DFT results

SevenNet-0 (machine-learned potential) gives GeSc$_{2}$S$_{2}$Te$_{2}$ (I-4m2) a lowest optical phonon at the zone centre (negative if imaginary) of -166.2 cm⁻¹. SevenNet-l3i5 (machine-learned potential) predicts that Cu8Sb3As (P4mm) has a lowest optical phonon at the zone centre (negative if imaginary) of 25.44 cm⁻¹. DFT-PBEsol gives BaPbHf$_{2}$O$_{6}$ (P4/mmm) a lowest optical phonon at the zone centre (negative if imaginary) of -95.39 cm⁻¹. MACE-MPA-0 (machine-learned potential) predicts that TaWMo$_{2}$ (Cmm2) has a lowest optical phonon at the zone centre (negative if imaginary) of 98.13 cm⁻¹. DFT (LDA) gives rock-salt niobium monocarbide (under biaxial strain of +2.25% in the (001) plane) a lowest optical phonon at the zone centre (negative if imaginary) of 466.1 cm⁻¹. PET-MAD-S 1.6 (machine-learned potential) predicts that Ga$_{2}$AlAs$_{2}$Sb (I-4m2) has a lowest optical phonon at the zone centre (negative if imaginary) of 69.45 cm⁻¹. PET-MAD-S 1.6+D3(BJ) (machine-learned potential) predicts that titanium nitride fluoride (F-43m) (at the lattice parameters of HfNF) has a lowest optical phonon at the zone centre (negative if imaginary) of -191.1 cm⁻¹. PET-OMAD-S (machine-learned potential) predicts that a 2D form of germanium dibromide has a lowest optical phonon at the zone centre (negative if imaginary) of 67.35 cm⁻¹. DFT (LDA) predicts that BST50 (Amm2) (under biaxial strain of +3% in the (001) plane) has a lowest optical phonon at the zone centre (negative if imaginary) of -220.3 cm⁻¹, a mean electronic relative permittivity of 6.253 and a long-wavelength refractive index (mean over directions) of 2.501. In experiments on Ba0.5Sr0.5TiO3 (alloy, Pm-3m), the electronic permittivity is 5.48 (298 K, square of refractive index, film deposited at 50% OMR, refractive index squared) and the refractive index is 2.37 (film, at 600 nm, 298 K). DFT (LDA) predicts that WMo$_{2}$ (P-3m1) has a lowest optical phonon at the zone centre (negative if imaginary) of 178.4 cm⁻¹. PET-MAD-S 1.6 (machine-learned potential) predicts that Sr$_{3}$PbF$_{8}$ (Cmmm) has a lowest optical phonon at the zone centre (negative if imaginary) of 63.16 cm⁻¹. PET-OMAD-S (machine-learned potential) predicts that MgVOs2C4 (P4mm) has a lowest optical phonon at the zone centre (negative if imaginary) of -181.8 cm⁻¹. PET-OMAD-S (machine-learned potential) predicts that niobium arsenide (I4$_{1}$md) (+2% biaxial strain in (001), no Poisson relaxation) has a lowest optical phonon at the zone centre (negative if imaginary) of 133.6 cm⁻¹. PET-OMAD-S (machine-learned potential) gives Ti$_{2}$SiGe (P2/m) (+3% biaxial strain in (001), no Poisson relaxation) a lowest optical phonon at the zone centre (negative if imaginary) of 108.1 cm⁻¹. MACE-MPA-0 (machine-learned potential) predicts that Cu$_{2}$CdZnO$_{4}$ (P4/mmm) has a lowest optical phonon at the zone centre (negative if imaginary) of 75.06 cm⁻¹. MACE-MPA-0 (machine-learned potential) predicts that MnFePtNi (P4mm) (remark: not the ground state) has a lowest optical phonon at the zone centre (negative if imaginary) of 129.9 cm⁻¹. PET-OMAD-S+D3(BJ) (machine-learned potential) gives trigonal tellurium (P3$_{1}$21) (remark: doubtful) a lowest optical phonon at the zone centre (negative if imaginary) of 48.94 cm⁻¹. PET-OMAD-S (machine-learned potential) gives HfTiGe$_{2}$O$_{8}$ (Immm) a lowest optical phonon at the zone centre (negative if imaginary) of 74.03 cm⁻¹. PET-OMAD-S (machine-learned potential) predicts that rutile-type zinc difluoride (+2.4% biaxial strain in (001), no Poisson relaxation) has a lowest optical phonon at the zone centre (negative if imaginary) of 14.03 cm⁻¹. PET-MAD-S 1.6 (machine-learned potential) predicts that Nb3AsP2 (Cm) has a lowest optical phonon at the zone centre (negative if imaginary) of 117.8 cm⁻¹. DFT-PBEsol predicts that trirutile lithium hexafluorotitanate (under biaxial strain of -3% in the (001) plane) has a lowest optical phonon at the zone centre (negative if imaginary) of 53.27 cm⁻¹. MACE-MPA-0 (machine-learned potential) gives FePd3B4 (Cm) a lowest optical phonon at the zone centre (negative if imaginary) of 38.42 cm⁻¹. rigid-ion Morse (force field) gives cassiterite (stannic oxide) (uniaxially strained by +3% along [001], zero transverse strain) a lowest optical phonon at the zone centre (negative if imaginary) of 166.5 cm⁻¹. rigid-ion Morse (force field) gives TiSiO4 (Cmmm) (+1% biaxial strain in the (001) plane) a lowest optical phonon at the zone centre (negative if imaginary) of 85.29 cm⁻¹. PET-OMat-S (machine-learned potential) gives Al$_{4}$PAs$_{2}$Sb (Pmm2) (at the lattice parameters of Ga$_{4}$PAs$_{2}$Sb) a lowest optical phonon at the zone centre (negative if imaginary) of 69.65 cm⁻¹. PET-OMat-S (machine-learned potential) gives LaYSc8Ga2N12 (C2/m) a lowest optical phonon at the zone centre (negative if imaginary) of -233.2 cm⁻¹. PET-OMat-S (machine-learned potential) predicts that LaAu (Cmcm) (under biaxial strain of +0.5% in the (001) plane) has a lowest optical phonon at the zone centre (negative if imaginary) of 56.50 cm⁻¹. DFT-r2SCAN predicts that cubic STO (Pm-3m) (uniaxially strained by +2% along [001], zero transverse strain) has a lowest optical phonon at the zone centre (negative if imaginary) of -175.5 cm⁻¹. PET-OMat-S (machine-learned potential) gives Li$_{2}$MnCoP$_{2}$ (P-4m2) a lowest optical phonon at the zone centre (negative if imaginary) of 221.5 cm⁻¹. DFT-PBEsol predicts that Al$_{4}$PSb$_{3}$ (Pmm2) (under biaxial strain of -1% in the (001) plane) has a lowest optical phonon at the zone centre (negative if imaginary) of 54.27 cm⁻¹. WC gives GaAlSbBi (P3m1) a lowest optical phonon at the zone centre (negative if imaginary) of 30.99 cm⁻¹. GFN1-xTB (tight binding) gives a sheet of GeC a lowest optical phonon at the zone centre (negative if imaginary) of 222.2 cm⁻¹.